According to r2SCAN on r2SCAN+rVV10 geometries, a surface Hf atom (bonded to 5 O and F, and to O of the adsorbate; 3.3 Å below the adsorbate-free surface's top heavy atom) beside intact adsorbed acetylacetone (enol) on amorphous HfO2 with a surface fluorine density of 6.7 nm⁻² (coverage 0.84 per nm²) (remark: one small patch, and a learned potential made the glass; the surface is metastable, as it has a lower form) has an atoms-in-molecules (AIM) charge on Hf in the ground state of 2.67 e and a Bader atomic charge q(Hf) in the core-hole final state, hole charge counted of 2.81 e.